DFT-r2SCAN predicts that a self-trapped hole (STH) in olivine-type Mg2SiSe4 has a trap level above the valence band edge of 0.55 eV and a distortion energy E_dist of 0.55 eV.